{"compound": "reaction Ni(dmap)2* → Ni(CH3N(CH3)CH2C(CH3)O)(dmap)* + H* on Ni/Si-terminated NiSi(010) (axes b < a < c)", "system": "dmap: 1-dimethylamino-2-propoxide", "method": "r2SCAN+rVV10//rev-vdW-DF2", "remark": "the same calculation in rev-vdW-DF2 missed its lab check; a much lower path may exist", "barrier height from the adsorbed reactant to the transition state [eV]": 1.49, "ETS relative to the gas-phase reactant [eV]": -2.52}
{"compound": "α-cristobalite SiO2(101) surface with a single-silanol density of 4.9 nm⁻²", "system": "reaction O-Ru(C5H5)* + O3 → O-Ru(C5H5O3)* (oxidant's insertion; following O-H* + RuCp2 → O-Ru(C5H5)* + CpH; the grafted Ru is bonded to one O and one OH of the surface), 1.63 nm² cell", "method": "rev-vdW-DF2//r2SCAN+rVV10", "remark": "not checked against measurements; its electronic state is in doubt; the surface has already gained unpaired spins", "pre-reaction adsorption energy, negative when bound [eV]": -0.96}
{"compound": "amorphous multicomponent oxide with In, Ga and Zn cations in a mole ratio of 1:3:6", "system": "O atom (bonded to 1 Ga and 3 Zn at 1.86 to 2.11 Å), defect-free, quenched sample 8", "method": "HSE06 on r2SCAN geometries", "remark": "such values missed their lab check; a learned potential made the glass", "electric quadrupole coupling constant C_Q of the O-17 nucleus [MHz]": -2.36}
{"compound": "product complex of the gas-phase reaction Ti(N(CH3)2)4 + Si(NH2)4 → Ti(N(CH3)2)3(NH2) + Si(NH2)3(N(CH3)2)", "system": "singlet; second reactant: a molecular model of an amino group; surface modeled: silicon nitride", "method": "PBE0-D3(BJ)//ωB97X-D3(BJ)", "remark": "not checked against measurements", "enthalpy minus the summed enthalpies of the isolated reactants, all at 298 K [kJ mol⁻¹]": -18.8}
{"compound": "β-silicon nitride", "space_group": "P6_3/m", "system": "palladium-for-silicon substitution (Pd_Si), charge -2, spin 1, about Cs symmetry, nucleus: Si with 4 N at 1.64 to 1.77 Å, 2.95 Å from the atom with the most spin, mean of 2 alike", "method": "DFT-HSE06", "remark": "the isotropic part lacks core polarization", "isotropic part of the ²⁹Si hyperfine tensor [MHz]": -2.57, "anisotropic ²⁹Si hyperfine constant b (A∥ = a + 2b) [MHz]": -0.54}
{"compound": "β-gallium oxide", "space_group": "C2/m", "system": "silver-for-gallium substitution (Ag_Ga), charge +1, spin 1/2, on the Ga site with 6 O at a mean 2.00 Å, about C1 symmetry", "method": "DD-PBE0 on HSE06 geometries", "total spin population on the Ag atoms [electrons]": 0.30, "total spin population on the Ga atoms [electrons]": -0.01, "total spin population on the O atoms [electrons]": 0.70}
{"compound": "underdense amorphous InGaZnO4 of density 5.24 g/cm³", "system": "In atom (neighbours O at 2.07, 2.11, 2.12, 2.15 and 2.17 Å; nearest metal In at 3.24 Å; 4.57 Å from the defect) at an O vacancy holding one H (charge 0; as H on metal; the missing O was bonded to 2 In, 1 Ga and 1 Zn; nearest metals Zn at 1.7 Å, Ga at 1.9 Å, In at 2.3 Å, In at 2.6 Å and In at 3.9 Å)", "method": "DFT-r2SCAN", "remark": "not checked against measurements; a learned potential made the glass; this method's Ga and In couplings were 30 to 70% too small in two measured radicals; the isotropic part lacks core polarization; this form is never the stable one in HSE06", "a_iso(¹¹⁵In) [MHz]": 98.0, "A_min(¹¹⁵In) (hyperfine principal value of smallest magnitude) [MHz]": 96.0, "second-strongest principal hyperfine coupling to the indium-115 nucleus [MHz]": 96.0, "¹¹⁵In HFCC (largest-magnitude principal component) [MHz]": 102}
{"compound": "non-crystalline Ga-Zn oxide of metal composition Ga:Zn = 5:1", "system": "O atom (bonded to 3 Ga; 3.55 Å from the defect) at interstitial H (charge -1; as H on metal; nearest metals Ga at 1.6 Å, Ga at 2.3 Å, Ga at 2.6 Å, Ga at 3.0 Å and Ga at 3.2 Å)", "method": "LAK on r2SCAN geometries", "remark": "such values missed their lab check; a learned potential made the glass; usually not the lowest form at this charge", "electric quadrupole coupling constant C_Q of the O-17 nucleus [MHz]": 4.59}
{"compound": "amorphous multicomponent oxide with In, Ga and Zn cations in a mole ratio of 3:2:1", "system": "O atom (bonded to 2 In, 1 Ga and 1 Zn; 2.88 Å from the defect) at an O vacancy with one H 2.3 Å away (charge -1; as H on metal; the missing O was bonded to 2 In and 2 Ga; the metals nearest to the vacant site are In at 1.8 Å, Ga at 2.2 Å, In at 2.4 Å, Ga at 2.4 Å and In at 2.8 Å)", "method": "HSE06 on r2SCAN geometries", "remark": "such values missed their lab check; a learned potential made the glass; metals trap two of the electrons, and in HSE06 such forms are almost never as stable as charge +1", "electric quadrupole coupling constant C_Q of the O-17 nucleus [MHz]": 2.78}
{"compound": "(010)-oriented monoclinic HfO2 between (110)-oriented molybdenum electrodes with an additional 5.6 oxygen atoms per square nanometre", "system": "O atom (bonded to 1 Mo at 1.93 Å and 1 Hf at 1.98 Å with an angle of 111°; 2.4 Å from the defect's centre; 2.0 Å into the monoclinic HfO2(010) from the electrode's outer plane) at interstitial H (4.1 Å into the monoclinic HfO2(010) from the electrode's outer plane) in a stack", "method": "r2SCAN ΔSCF", "remark": "atoms' shifts narrowly missed their lab check; one small model of the interface; includes a wider rearrangement of the stack; atoms move off their sites; the oxide's binding energies are probably too high", "O 1s CEBE (zero at EF, scale calibrated to one measured line) [eV]": 529.55}
{"compound": "bare Ni(111)", "system": "ordered monolayer of the phosphonic acid C12H27O3P (R-PO(OH)2 → RPO3* + H2, R = dodecyl), 3.21 molecules per nm², 1 per cell", "method": "rev-vdW-DF2", "remark": "not checked against measurements; uncertain by about 0.2 μB", "adsorption-induced change in the spin magnetic moment of the ferromagnetic slab [μB per molecule]": 0.4}
{"compound": "reaction Hf(NH2)CpCl3* + H* → Hf(NH2)CpCl2* + HCl* on Hf/N-terminated HfN(100)", "method": "rev-vdW-DF2", "remark": "this method missed its lab check; a reactant or product has no intact minimum", "barrier height from the separately adsorbed reactants [eV]": 3.46}